Simulation summary

When the band of the In-O stretch of OH bonded to In (one mode per cell) at the reacting site after the step In-O-H* + HfCl4 → In-O-HfCl3* + HCl (earlier: InMe3 binds at O-H and loses Me as CH4, then H2O replaces the grafted group's Me with OH, releasing CH4 (twice)) on OH-terminated α-cristobalite SiO2(101) with 4.9 single Si-OH groups per nm² (1.6 nm² cell) is calculated with r2SCAN+rVV10 (remark: the product may have lower forms), the mean length of the stretching bonds is 1.997 Å and the Cartesian force constant between the bond's two atoms (along the bond) is 15.8 eV/Å².